With PBEsol + Kubo-Greenwood, we obtain for hydrogen atoms randomly occupying carbon lattice sites in TaC [Fm3̄m] (5.8 per 100 lattice sites, or 12% of the C sites, atoms at rest, averaged over directions) (remark: not checked against measurements) an electrical resistivity in the T → 0 limit of 67.8 μΩ-cm and a residual electrical resistivity normalized by defect concentration of 12 μΩ cm per % of sites.
With transition-state theory on rev-vdW-DF2//r2SCAN+rVV10, we obtain for the reaction Mo(CO)6 → MoC6O6(NH2)* (in which the surface's Si-N bond parts, with what it took from the surface in brackets) at a full inhibitor layer of butanoic acid (bound by nPrCOOH + NH2* → C4H7O2* + NH3; 4.3 per nm²), less one molecule per cell, on a-Si₃N₄ with 4.3 NH₂/nm² and 4.3 NH/nm² (1.16 nm² cell, gas at 10 Pa) (remark: not checked against measurements; its edge-sharing tetrahedra may be unusually reactive; one patch of a glass that a learned potential made; the slab has a lower form; with estimated vibrations) a log10[k(250 °C)/s⁻¹] for the adsorbed precursor state reacting of -5.4.
Calculations on an In atom (neighbours O at 2.09, 2.12, 2.18, 2.19 and 2.26 Å; nearest metal Ga at 3.09 Å; 4.0 Å from the defect) at an O vacancy (charge +1; the missing O was bonded to 1 In, 2 Ga and 1 Zn; nearest metals Ga at 1.8 Å, Ga at 2.3 Å, In at 2.3 Å, Zn at 2.8 Å and Ga at 3.4 Å) in amorphous In-Ga-Zn oxide (In:Ga:Zn = 2:3:1) with HSE06 on r2SCAN geometries (remark: not checked against measurements; a learned potential made the glass; this method's Ga and In couplings were 30 to 70% too small in two measured radicals; the isotropic part lacks core polarization; this form is never the stable one in HSE06) yield a ¹¹⁵In Fermi contact hyperfine coupling of 45.6 MHz, a principal value of A(¹¹⁵In) with the smallest magnitude of 45.1 MHz, a principal ¹¹⁵In hyperfine coupling constant of intermediate magnitude of 45.5 MHz and a largest-magnitude principal value of the ¹¹⁵In hyperfine tensor of 46.2 MHz.
With rev-vdW-DF2, we obtain for Cl₂ on an otherwise clean Cu(111) surface (coverage 1.14 per nm², reacted: split into 2 × Cl (on Cu), 1 Cl-Cl bond opened) a min. d(Cl–Cu), adsorbate Cl to surface Cu of 2.37 Å.
Calculations on the aqueous conversion of [Ce(SO4)2(OH)(H2O)3]⁻ (distorted dodecahedral, singlet, ligand bound by 4 sulfuryl O) to [Ce(SO4)2(OH)(H2O)3]⁻ (pentagonal bipyramidal, singlet, ligand bound by 3 sulfuryl O) (ligand, in any protonation state: sulfate) with r2SCAN-D4/SMD//B3LYP-D4 with no outer waters (remark: not checked against measurements) yield a standard Gibbs energy change at 25 °C of 11.6 kJ/mol.
Calculations on the reaction SiHCl(g) + H* → SiH2Cl* (insertion in a surface bond) at a surface Si atom on H-covered 4H-SiC(11-20) (1.07 nm² cell) with ωB97M-V//r2SCAN+rVV10 with a CCSD(T) cluster correction (remark: not checked against measurements) yield an activation energy with respect to the adsorbed reactant of 0.41 eV, a relative energy of the transition state (zero = separated reactants) of -0.22 eV and a reverse activation energy of 1.77 eV.
Calculations on C in place of one N atom 2.1 Å below the TiN(100) surface with BEEF-vdW on rescaled rev-vdW-DF2 geometries (remark: the same calculation in rev-vdW-DF2 missed its lab check on pure metals) yield a substitution energy (C taken from gaseous CH4 minus 2 H2, N returned to gaseous NH3 minus 3/2 H2) of 1.63 eV and an energy of the impurity at this site relative to the same kind of site 4.3 Å deep (negative means more stable here) of -0.12 eV.
Calculations on the gas-phase ion-pair formation e⁻ + NsBu2 → CH3CH2CHNCH(CH3)CH2CH3⁺ + CH3⁻ + e⁻ (parent molecule: di-sec-butylaminyl radical) with ωB97M-V//ωB97X-D3(BJ) (remark: not checked against measurements) yield a thermodynamic threshold energy at 0 K of 9.12 eV.
With r2SCAN on r2SCAN+rVV10 geometries, we obtain for the reaction Si-CH3 + CH3OH → Si-OCH3 + CH4 of one molecule with one Si-CH3 bond in hydrogenated amorphous silicon carbonitride (SiCN:H) with 39% H (modelled as Si36N22C28H54) (lowest found in a search over such bonds) (remark: barely checked against measurements; the glass is a bond-switching model; probably about 0.2 eV too low, to judge by coupled cluster on molecules) a relative TS energy ΔETS (w.r.t. the gas-phase reactant and guest-free glass) of 1.58 eV.
With transition-state theory with Eckart tunneling on PBE0-D3(BJ)//ωB97X-D3(BJ), we obtain for the gas-phase reaction Si(CH3)3(OCH3) + Si(OH)(NH2)3 → Si(CH3)3(OSi(NH2)3) + CH3OH (second reactant: a molecular model of a silanol on nitride; surface modeled: silicon nitride) (remark: not checked against measurements) a log₁₀ of the rate coefficient in cm³ molecule⁻¹ s⁻¹ at 100 °C in the high-pressure limit of -31.4, a log₁₀ of the rate coefficient in cm³ molecule⁻¹ s⁻¹ at 200 °C in the high-pressure limit of -28.4, a log₁₀ of the rate coefficient in cm³ molecule⁻¹ s⁻¹ at 300 °C in the high-pressure limit of -26.3 and a log₁₀ of the rate coefficient in cm³ molecule⁻¹ s⁻¹ at 400 °C in the high-pressure limit of -24.9.
Calculations on a 3-layer stack of WS2 in AbA BcB CaC stacking (sites lettered from the bottom, anions in capitals) with DFT (LDA) (remark: not checked against measurements) yield an a (constrained to the monolayer lattice constant aML) of 3.131 Å, an electrostatic potential offset between vacuum plateaus (top minus bottom) of -159.1 mV and a 2D electric polarization along the upward surface normal of -1.409 pC/m.
With rev-vdW-DF2, we obtain for outdiffusion of fluorine at the NiSi₂(111) surface with Si termination (2.0 F atoms/nm², from its most stable site up to 2.58 Å deep to that on the surface) (remark: not checked against measurements; a whole plane shifted sideways, so it may depend on the slab's size; a lower route may have been missed) an overall classical barrier height (ZPE excluded) of 0.75 eV, a zero-point vibrational energy (ZPVE) correction to the barrier height of -0.01 eV and a frequency factor at 300 °C of 4.9e+12 s⁻¹.
Calculations on B/Gd co-substituted wurtzite AlN with cation-site fractions of 4.17% B and 4.17% Gd (stress-free, one quasi-random Al44B2Gd2N48 cell, single domain) with DFT (LDA) (remark: not checked against measurements) yield a second-order elastic constant C11 of 371 GPa, a second-order elastic constant C12 of 144 GPa, a second-order elastic constant C13 of 120 GPa, a second-order elastic constant C33 of 356 GPa and a second-order elastic constant C44 of 107 GPa.
Calculations on Ga on Si's site next to interstitial H in alpha-quartz SiO2 [P3221] (charge +1, spin 1/2, about C1 symmetry, nucleus: H with 1 O at 0.98 Å, part of the defect, 3.49 Å from the atom with the most spin) with hybrid DFT (HSE06) (remark: HSE06, which gave the structure, may spread the hole too far) yield an eigenvalue of A(¹H) closest to zero of -1.15 MHz, a ¹H hyperfine parameter A2 (principal values ordered by magnitude) of -1.51 MHz and a largest-magnitude principal value of the ¹H hyperfine tensor of 2.84 MHz.
With hybrid DFT (HSE06), we obtain for self-trapped holes (a peroxide at charge +2) in amorphous Ga-Zn oxide (Ga:Zn = 1:5) (on atoms within a few Å of an O site at the top of the valence band, originally bonded to Zn at 1.93 Å, Zn at 2.01 Å, Zn at 2.04 Å, Zn at 2.08 Å, Fermi level at the conduction band minimum, against the perfect film) (remark: a learned potential made the glass; not checked against measurements, and a related check on crystals missed; one site in one model) a formation energy in charge state +2 of 3.92 eV.
Calculations on α-PbO2-type TiO2 with 1 Zn for Ti and 2 Sb for Ti in 8 formula units (lowest arrangement found, stress-free, space group C2) with r2SCAN+rVV10 (remark: not checked against measurements; the α-PbO2-type cell's phonons weren't tested) yield a mean Sb–X distance (X = bonded atom) of 1.984 Å, an effective coordination number of Sb of 6, a mean Ti–X distance (X = bonded atom) of 1.939 Å, an effective coordination number of Ti of 5.4, a mean Zn–X distance (X = bonded atom) of 2.066 Å and an effective coordination number of Zn of 5.6.